DFT results

Compound, Space group, System, Functional, Remark, Result
In5AlAs4Sb2, #156, "Sn_In (site 2 of 5), 1 of 15 replaced", LDA, -, calculated gap between filled and empty levels 0.000 eV
Ba3ZrFe2O9, P-3m1, "Ca substituting for Ba (site 2 of 2), 1 in 9", r²SCANh, "doubtful: the cells may differ in a second way, such as a distortion that only some of them made, so their differences needn't come from the stated change", calculated widest gap near the Fermi level 1.122 eV; calculated gap between filled and empty levels 1.122 eV; largest spin moment on one atom 3.943 μB
Bi2O2S, #58, "(100) surface plane, d_slab = 3.8 Å", PBEsol, -, ionization energy 5.02 eV
Ti2WGa2, #127, -, r2SCAN, -, density of states within about 0.4 eV of the Fermi level 0.584 states/eV per atom
KRbSn2S3, #166, -, LDA, doubtful, hole mass (harmonic mean over directions) 0.268 m_e
Mn2IrGa, P4/mmm, -, BLYP, "not the ground state; doubtful: the average over energy may be far from the value at the Fermi level itself, and can even change the other way", density of states within about 0.4 eV of the Fermi level 0.854 states/eV per atom; spin polarisation near the Fermi level 4.75 %
W2P3, #12, "As_P (site 1 of 3), 1 of 18 replaced", r²SCAN+SOC, doubtful: it includes the strain energy of another functional's geometry, substitution energy 0.59 eV
Ru4NiAl5, #123, -, MACE-MPA-0 (machine-learned potential), without LO-TO splitting, highest zone-center phonon 338 cm⁻¹
Pd3AuZn4, #123, "(110) surface plane, d_slab = 10.2 Å", BEEF-vdW, doubtful: it includes the strain energy of another functional's geometry, surface energy 1.04 J/m²
MgAs2, -, "slab model of the (001) surface, thickness ≈ 8 Å, Sb substituted for the outermost As", LDA, -, ionization energy 4.61 eV
TlNbOF4, #5, "(100) surface plane, d_slab = 13.9 Å", HISS, -, calculated smallest direct gap 5.553 eV
TiTe, Pnma, -, HSE06, doubtful: it includes the strain energy of another functional's geometry, formation energy -0.78 eV per atom
Hf2ZnC, #166, -, r²SCAN+D3(BJ), -, density of states within about 0.2 eV of the Fermi level 0.411 states/eV per atom; mean Fermi velocity 4.475 10⁵ m/s
NiAu2Sb6, P-31m, -, PET-OMat-S (machine-learned potential), -, lowest optical phonon at the zone centre (negative if imaginary) 55.28 cm⁻¹
Sc3GaO, Cmcm, -, r2SCAN, -, lattice constant a 3.361 Å; lattice constant b 11.37 Å; lattice constant c 8.718 Å; density 4.399 g/cm³; mean distance to the nearest neighbour 2.362 Å; shortest distance between two atoms 2.241 Å
TiNiAl2, #156, "(11-20) surface plane, d_slab = 8.4 Å", vdW-DF-cx, -, calculated band gap 0.00 eV